Calculated properties

Formula; Space group; Functional; Shortest Si–Si distance [Å]; Minimum gold–silicon bond distance d_min [Å]; Minimum samarium–silicon bond distance d_min [Å]
SmAu2Si2; I4/mmm; r2SCAN; 2.32; 2.55; 3.24